Computed values

Within DFT (r2SCAN), the (1 0 0) Ag₂S₃Sb surface (Imm2, orthorhombic) (9.2-Å-thick slab) is found to have a mean nearest-neighbour (NN) spacing of 2.402 Å, a geometric slab thickness excluding atomic radii of 7.595 Å and a shortest interatomic distance of 2.321 Å.
the (1 1 0) Co₂NiRh surface (P4mm, tetragonal) (3.6-Å-thick slab) was studied in DFT (r2SCAN), where its mean nearest-neighbour (NN) spacing equals 2.391 Å, its geometric slab thickness excluding atomic radii equals 1.852 Å and its shortest interatomic distance equals 2.342 Å.
Within DFT (r2SCAN), the (100) surface of TaRhNiZn (I-4m2) (3.9 Å film) is found to have a mean nearest-neighbour (NN) spacing of 2.527 Å, a geometric slab thickness excluding atomic radii of 2.460 Å and a shortest interatomic distance of 2.443 Å.
The (11-20) surface of In4PAsSb2 (P3m1) (4.4 Å film) was studied in DFT (r2SCAN), where its mean nearest-neighbour (NN) spacing equals 2.627 Å, its geometric slab thickness excluding atomic radii equals 3.121 Å and its shortest interatomic distance equals 2.491 Å.
The (010) surface of SrSbO2Cl (P21/m) (6.2 Å film) was studied in hybrid DFT (HSE06), where its mean nearest-neighbour (NN) spacing equals 2.229 Å, its geometric slab thickness excluding atomic radii equals 4.509 Å and its shortest interatomic distance equals 1.911 Å.
Within hybrid DFT (HSE06), the (0 0 1) AgRbS₃ surface (C2/c, monoclinic) (14.0-Å-thick slab) is found to have a mean nearest-neighbour (NN) spacing of 2.386 Å, a geometric slab thickness excluding atomic radii of 13.39 Å and a shortest interatomic distance of 2.070 Å.
Within hybrid DFT (HSE06), the (112̄0) rhombohedral CuO₂Sc surface (4.8-Å-thick slab) is found to have a mean nearest-neighbour (NN) spacing of 1.875 Å, a geometric slab thickness excluding atomic radii of 3.088 Å and a shortest interatomic distance of 1.815 Å.
Within DFT-PBEsol, the (1 0 1) CoCuNi₄ surface (P4/mmm, tetragonal) (7.2-Å-thick slab) is found to have a mean nearest-neighbour (NN) spacing of 2.375 Å, a geometric slab thickness excluding atomic radii of 6.130 Å and a shortest interatomic distance of 2.318 Å.
the (1 0 0) CoRh surface (I4₁/amd, tetragonal) (3.6-Å-thick slab) was studied in DFT-PBEsol, where its mean nearest-neighbour (NN) spacing equals 2.420 Å, its geometric slab thickness excluding atomic radii equals 2.001 Å and its shortest interatomic distance equals 2.382 Å.
Within hybrid DFT (HSE06), the (11-20) surface of InAl3P3Sb (R3m) (4.1 Å film) is found to have a mean nearest-neighbour (NN) spacing of 2.361 Å, a geometric slab thickness excluding atomic radii of 3.023 Å and a shortest interatomic distance of 2.288 Å.
the (112̄0) CrInO₂ surface (R3̄m, rhombohedral) (4.5-Å-thick slab) was studied in DFT (r2SCAN), where its mean nearest-neighbour (NN) spacing equals 1.992 Å, its geometric slab thickness excluding atomic radii equals 2.954 Å and its shortest interatomic distance equals 1.887 Å.
Within hybrid DFT (HSE06), the (1 0 0) CaRb₂Se₄Sn₂ surface (C2/m, monoclinic) (7.7-Å-thick slab) is found to have a mean nearest-neighbour (NN) spacing of 2.919 Å, a geometric slab thickness excluding atomic radii of 6.199 Å and a shortest interatomic distance of 2.696 Å.